Computed values

According to r²SCAN+U, BiFeF6 [#148] has a volume of 15 A^3/atom.
According to r²SCAN, Fe4Ru8GaSi3 [R-3m] has a volume of 13 A^3/atom.
At the r²SCAN level, Sc2CuGa2 [#127] shows a volume of 18 A^3/atom.
According to r²SCAN, Ca2Pt2Al [#71] has a volume of 21 A^3/atom.